Calculated properties

1. Sc-Al compound Sc5Al3 (space group C2/m): HISS near-Fermi-level density of states (DOS, window half-width ≈ 0.4 eV) 0.579 states/eV per atom
2. PtPdV6SiGe3 (space group Pm): HISS near-Fermi-level density of states (DOS, window half-width ≈ 0.4 eV) 0.360 states/eV per atom
3. TaTiNb4Ge4 (tantalum titanium niobium germanide) (space group P4/m): LDA (VWN) near-Fermi-level density of states (DOS, window half-width ≈ 0.4 eV) 0.533 states/eV per atom
4. Ti3AlC (space group Pm-3m): r2SCAN+D3(BJ)-ATM+SOC near-Fermi-level density of states (DOS, window half-width ≈ 0.4 eV) 0.626 states/eV per atom
5. Sr-Pt-Al compound SrPt3Al2 (space group P6/mmm), Sn incorporated on the Al sublattice (SnAl), 1 of 12 replaced: HSE06 near-Fermi-level density of states (DOS, window half-width ≈ 0.4 eV) 0.224 states/eV per atom
6. Y4ZnSe3 (yttrium zinc selenide) (space group I4/mmm): r²SCAN near-Fermi-level density of states (DOS, window half-width ≈ 0.4 eV) 0.441 states/eV per atom
7. Th-Bi compound ThBi (space group Imma), Sb incorporated on the Bi sublattice (SbBi) (next to 4 Bi and 8 Th), 1 of 16 replaced: HSE06 near-Fermi-level density of states (DOS, window half-width ≈ 0.4 eV) 0.751 states/eV per atom
8. Sc2GeS (space group R-3m), N incorporated on the S sublattice (NS), 1 of 7 replaced: HSE06 near-Fermi-level density of states (DOS, window half-width ≈ 0.4 eV) 0.283 states/eV per atom